MgZnSn₂As₄ in I4̄ | MS1 | electron band mass: 0.04 m_e
Cs₂Ga₂Br₅Cl in P1 | DFT (PBEsol) | electron band mass: 0.82 m_e
K₄SnGeSe₂Te₂ in Pm | DFT (r2SCAN) | electron band mass: 0.37 m_e
Ba₃Sr₃S₂Se₄ in C2 | DFT (PBEsol) (remark: doubtful) | electron band mass: 0.40 m_e
LaLuV₂O₈ in I4̄m2 | DFT (PBEsol) | electron band mass: 1.16 m_e
BaSrSe2O8 in P-3m1 | DFT (r2SCAN) | electron band mass: 0.53 m_e
Sr2LaTaO6 in C2/m | r2SCAN+D3(BJ) | electron band mass: 0.79 m_e
In₂Ga₂P₃Sb in Cmm2 | DFT (r2SCAN) | electron band mass: 0.07 m_e
BeMg₃Te₄ in I4̄2m | MS-B86bl | electron band mass: 0.41 m_e
BiSb3S2Te4 in R3m | TASK | electron band mass: 0.23 m_e
NbIrSn in F4̄3m | DFT (PBEsol) | electron band mass: 0.22 m_e
SrMgNBr in R3̄m | TASK (remark: doubtful) | electron band mass: 0.30 m_e
BaCdF₄ in Cmc2₁ | vdW-DF3-opt2 | electron band mass: 0.56 m_e
Na₄CaSb₂ in R3̄m | MS-PBEl | electron band mass: 0.12 m_e
Cs₅AgO₂Te in P4/mmm | r2SCAN+D4 | electron band mass: 0.59 m_e
InSbS in P21/m | AM05 | electron band mass: 0.15 m_e
Si₃CO₈ in P1 | hybrid DFT (HSE06) | electron band mass: 0.58 m_e
Si3GeSn2 in I-4m2 | r2SCAN+SOC | electron band mass: 0.10 m_e
AgZnSH in R-3m | DFT (r2SCAN) | electron band mass: 0.60 m_e
SrCaZr2N4 in P4mm | DFT (PBEsol) (remark: doubtful) | electron band mass: 0.31 m_e
MgIn2Te4 in I4/m | WC | electron band mass: 0.26 m_e
K₂SnZn₂Te₄ in C2/m | r2SCAN+SOC (remark: doubtful) | electron band mass: 0.39 m_e
Ga4SbAsBi2 in I-4 | MGGAC | electron band mass: 0.03 m_e
RaMg₂S₂O in Immm | DFT (PBEsol) (remark: doubtful) | electron band mass: 0.27 m_e
FrKTiCl₆ in F4̄3m | EV93 (remark: doubtful) | electron band mass: 3.39 m_e
YSc2In3Te4S2 in C2 | DFT (PBEsol) | electron band mass: 0.96 m_e
SrGa2SiN4 in I-42m | TASK | electron band mass: 0.24 m_e
Rb₂SiH₆ in Fm3̄m | TASK | electron band mass: 0.47 m_e
Sr₂ZnPAs in P2₁/m | r2SCAN+D3(BJ) | electron band mass: 0.56 m_e
Cs₂PbBr₄ in C2/m | r2SCAN+rVV10 | electron band mass: 0.67 m_e
Cs2RhF5 in P4/mmm | DFT (r2SCAN) (remark: doubtful) | electron band mass: 0.76 m_e
CdPb₂S₃ in Immm | DFT (r2SCAN) (remark: doubtful) | electron band mass: 0.26 m_e